Calculated properties

* silicon, Au_Si–Bi_Si, charge +1, spin 3/2, about C3v symmetry, nucleus: Si with 3 Si at 2.34 Å and 1 Bi at 2.62 Å, 4.41 Å from the atom with the most spin, mean of 3 alike: HSE06 hybrid DFT (remark: the ground state is unsure; the isotropic part lacks core polarization) ²⁹Si isotropic hyperfine coupling constant -1.10 MHz, ²⁹Si dipolar hyperfine coupling T (A∥ = a_iso + 2T) -2.43 MHz
* 3C-silicon carbide, Fe_Si defect, 3C polytype, charge -1, spin 5/2, about Td symmetry, nucleus: Si with 4 C at 1.88 to 1.89 Å, 4.35 Å from the atom with the most spin, mean of 6 alike: PBEsol on HSE06 geometries (remark: the isotropic part lacks core polarization) ²⁹Si isotropic hyperfine coupling constant -0.17 MHz, ²⁹Si dipolar hyperfine coupling T (A∥ = a_iso + 2T) -0.15 MHz